## NbIrB3 (Cmcm), (001) surface, 4.7 Å film
r²SCAN results
surface energy: 2.70 J/m2

## PtTaSSe3 (P3m1), arsenic dopant on a selenium site (AsSe) (site 3 of 3), 1/12 substitution
r2SCAN+rVV10 results
density of states within about 0.4 eV of the Fermi level: 0.465 states/eV per atom